Computed values

According to RPA (VASP, free layers: 3, k points: 12, layers: 6), O* on strained Ir(111) (ε = -1.4%) has a ΔE_ads(O, θ = 1/4 ML) of -1.65 eV.